First-principles data

r2SCAN+D3(BJ) predicts that Sr2SeI2 [P-3m1, #164] has a wavenumber of the lowest-lying optical phonon at the Brillouin zone centre (negative if imaginary) of 45.95 cm⁻¹.
PET-OMAD-S (machine-learned potential) predicts that HgBe4SSe4 [R3m, #160] has a wavenumber of the lowest-lying optical phonon at the Brillouin zone centre (negative if imaginary) of 24.36 cm⁻¹.
HSE06 predicts that LaFeF6 [Fm-3m, #225] (-0.8% biaxial strain in the (110) plane) has a wavenumber of the lowest-lying optical phonon at the Brillouin zone centre (negative if imaginary) of -34.11 cm⁻¹.
PET-OMat-S (machine-learned potential) predicts that V2Pd [P4/nmm, #129] (at 4 GPa) has a wavenumber of the lowest-lying optical phonon at the Brillouin zone centre (negative if imaginary) of 88.34 cm⁻¹.
PET-OMAD-S (machine-learned potential) predicts that ZrSiC2 [P3m1, #156] has a wavenumber of the lowest-lying optical phonon at the Brillouin zone centre (negative if imaginary) of 152.9 cm⁻¹.
PBEsol gives K2HgSnSe4 [I-42m] a wavenumber of the lowest-lying optical phonon at the Brillouin zone centre (negative if imaginary) of 37.11 cm⁻¹, a mean clamped-ion dielectric constant of 6.853 and a zero-frequency electronic refractive index (directional average) of 2.618.
r2SCAN gives CaCN2 [P6_3/mmc, #194] a wavenumber of the lowest-lying optical phonon at the Brillouin zone centre (negative if imaginary) of 35.13 cm⁻¹.
PBEsol gives MoNi2 [Fd-3m, #227] a wavenumber of the lowest-lying optical phonon at the Brillouin zone centre (negative if imaginary) of 110.1 cm⁻¹.
r2SCAN+D3(BJ) predicts that LiVF6 [C2/m, #12] has a wavenumber of the lowest-lying optical phonon at the Brillouin zone centre (negative if imaginary) of -44.27 cm⁻¹, a mean clamped-ion dielectric constant of 2.480 and a zero-frequency electronic refractive index (directional average) of 1.575.
PET-OMat-S (machine-learned potential) gives CoAlO3 [R-3, #148] (on the lattice of TiAlO3) a wavenumber of the lowest-lying optical phonon at the Brillouin zone centre (negative if imaginary) of 243.6 cm⁻¹.
PBEsol gives Ta4GaSiN2 [P-6m2, #187] a wavenumber of the lowest-lying optical phonon at the Brillouin zone centre (negative if imaginary) of 61.49 cm⁻¹, a basal-plane ρ_e-ph at 300 K of 40.66 μΩ·cm, a phonon resistivity ρ_ph parallel to c at T = 300 K of 146.1 μΩ·cm, a dimensionless electron–phonon coupling λ_el-ph of 0.681 and an electron mean free path (EMFP) at 300 K of 3.298 nm.
PBEsol gives CoNiAgIr [Pmm2] (+1% uniaxial strain along [010], other dimensions held) a wavenumber of the lowest-lying optical phonon at the Brillouin zone centre (negative if imaginary) of 106.4 cm⁻¹.
optB88-vdW predicts that CaMgAgY [F-43m, #216] has a wavenumber of the lowest-lying optical phonon at the Brillouin zone centre (negative if imaginary) of 87.62 cm⁻¹.
PET-MAD-S 1.6 (machine-learned potential) predicts that K2CuI [Cmcm, #63] has a wavenumber of the lowest-lying optical phonon at the Brillouin zone centre (negative if imaginary) of 21.96 cm⁻¹.
MACE-MPA-0 (machine-learned potential) gives ScInW2O8 [P-3m1, #164] a wavenumber of the lowest-lying optical phonon at the Brillouin zone centre (negative if imaginary) of -44.57 cm⁻¹.
PET-OMat-S (machine-learned potential) gives CuSn [P6/mmm, #191] a wavenumber of the lowest-lying optical phonon at the Brillouin zone centre (negative if imaginary) of 51.65 cm⁻¹.
r2SCAN predicts that BaNaAuF6 [C2, #5] has a wavenumber of the lowest-lying optical phonon at the Brillouin zone centre (negative if imaginary) of 47.81 cm⁻¹.
PET-OMat-S (machine-learned potential) gives ZrPb [Cmcm, #63] a wavenumber of the lowest-lying optical phonon at the Brillouin zone centre (negative if imaginary) of 45.95 cm⁻¹.
rev-vdW-DF2 gives HfSnSe2Te2 [P-3m1, #164] a wavenumber of the lowest-lying optical phonon at the Brillouin zone centre (negative if imaginary) of 28.80 cm⁻¹.
r2SCAN predicts that Ba2HFCl2 [P-4m2, #115] (on the lattice of Sr2HFCl2) has a wavenumber of the lowest-lying optical phonon at the Brillouin zone centre (negative if imaginary) of 88.06 cm⁻¹, a mean clamped-ion dielectric constant of 3.439, a zero-frequency electronic refractive index (directional average) of 1.854 and a double refraction (n_e − n_o) of 0.001.
SevenNet-0 (machine-learned potential) predicts that Mo5IrAl2 [P-4m2, #115] has a wavenumber of the lowest-lying optical phonon at the Brillouin zone centre (negative if imaginary) of 84.05 cm⁻¹.
PBEsol predicts that Pb4ZnS4Te [Imm2, #44] has a wavenumber of the lowest-lying optical phonon at the Brillouin zone centre (negative if imaginary) of -45.16 cm⁻¹.
MACE-MPA-0 (machine-learned potential) predicts that La2PtCu [Amm2, #38] has a wavenumber of the lowest-lying optical phonon at the Brillouin zone centre (negative if imaginary) of 63.08 cm⁻¹.
PBEsol gives MgGaAlSeS2Te [P1, #1] (-1.6% biaxial strain in the (001) plane) a wavenumber of the lowest-lying optical phonon at the Brillouin zone centre (negative if imaginary) of 69.41 cm⁻¹, a mean clamped-ion dielectric constant of 6.308 and a zero-frequency electronic refractive index (directional average) of 2.512.